Calculated properties

Task: estimate the ωB97X-D3(BJ) result for gaseous CFBrI⁻ (singlet, anion of: bromofluoroiodomethyl radical).
Answer: net Hirshfeld charge on the C atom -0.16 e, net Hirshfeld charge on the F atom -0.12 e, net Hirshfeld charge on the Br atom -0.32 e and net Hirshfeld charge on the I atom -0.40 e

Q: What does ωB97X-D3(BJ) give for gaseous HCHO⁺ (doublet, cation of: formaldehyde)?
A: The net Hirshfeld charge on the C atom is 0.37 e, the net Hirshfeld charge on the O atom is 0.20 e, the net charge on each H atom from Hirshfeld population analysis is 0.21 e, the unpaired spin population on carbon from Hirshfeld analysis is 0.07, the unpaired spin population on oxygen from Hirshfeld analysis is 0.74 and the spin population (Hirshfeld) of each hydrogen atom is 0.09.

Task: estimate the ωB97X-D3(BJ) result for gaseous C(OH)2⁺ (doublet, cation of: dihydroxocarbon).
Answer: net Hirshfeld charge on the C atom 0.39 e, Hirshfeld partial charge of each hydroxide ligand 0.31 e, unpaired spin population on carbon from Hirshfeld analysis 0.68 and Hirshfeld spin density on each hydroxide ligand 0.16

Q: What does ωB97X-D3(BJ) give for gaseous CF2BrI⁻ (doublet, anion of: bromodifluoroiodomethane)?
A: The net Hirshfeld charge on the C atom is 0.01 e, the net charge on each F atom from Hirshfeld population analysis is -0.12 e, the net Hirshfeld charge on the Br atom is -0.23 e, the net Hirshfeld charge on the I atom is -0.55 e, the unpaired spin population on carbon from Hirshfeld analysis is 0.38 and the spin population (Hirshfeld) of each fluorine atom is 0.03.

Task: estimate the ωB97X-D3(BJ) result for gaseous CH3Br⁺ (doublet, cation of: bromomethane).
Answer: net Hirshfeld charge on the C atom 0.01 e, Hirshfeld q_min(H) 0.11 e, most positive stockholder (Hirshfeld) charge of any H atom 0.13 e, net Hirshfeld charge on the Br atom 0.64 e, unpaired spin population on carbon from Hirshfeld analysis 0.05 and min. Hirshfeld spin on one H atom 0.01

Q: What does ωB97X-D3(BJ) give for gaseous CCl3I (name: trichloroiodomethane)?
A: The net Hirshfeld charge on the C atom is 0.00 e, the net charge on each Cl atom from Hirshfeld population analysis is -0.01 e and the net Hirshfeld charge on the I atom is 0.04 e.

Q: What does ωB97X-D3(BJ) give for gaseous CI4 (name: tetraiodomethane)?
A: The net Hirshfeld charge on the C atom is -0.14 e and the net charge on each I atom from Hirshfeld population analysis is 0.04 e.

Task: estimate the ωB97X-D3(BJ) result for gaseous CH3Cl⁻ (doublet, in loosely held pieces, anion of: chloromethane).
Answer: net Hirshfeld charge on the C atom -0.18 e, net charge on each H atom from Hirshfeld population analysis 0.03 e, net Hirshfeld charge on the Cl atom -0.88 e, unpaired spin population on carbon from Hirshfeld analysis 0.84, spin population (Hirshfeld) of each hydrogen atom 0.05 and unpaired spin population on chlorine from Hirshfeld analysis 0.00